According to DFT-HSE06, the Ti–vacancy complex (Ti_{Hf}–v_{O}) in polar orthorhombic hafnium dioxide (Pca2₁) (charge -1, spin 1/2, on the O site with 4 Hf at a mean 2.18 Å, about C1 symmetry) (remark: the electron may be partly the host's own) has a total spin population on the Hf atoms of 0.00 electrons, a total spin population on the O atoms of 0.08 electrons and a total spin population on the Ti atoms of 0.92 electrons.
According to DD-PBE0 on HSE06 geometries, La on Hf's site next to W on Hf's site in HfZrO4 (Pc) (polar orthorhombic phase, Hf and Zr in alternate (001) planes, charge -2, spin 3/2, about C1 symmetry) has a total spin population on the Hf atoms of 0.03 electrons, a total spin population on the La atoms of 0.01 electrons, a total spin population on the O atoms of 0.64 electrons, a total spin population on the W atoms of 2.17 electrons and a total spin population on the Zr atoms of 0.16 electrons.